glassy SiO2-GeO2-MgO (21 mol% GeO2 and 8 mol% MgO, balance SiO2); r2SCAN meta-GGA (remark: a learned potential made the glass); total dielectric constant (electronic + ionic): 4.64
glassy Te81Ga19; r2SCAN meta-GGA (remark: a learned potential made the glass); total dielectric constant (electronic + ionic): 28.7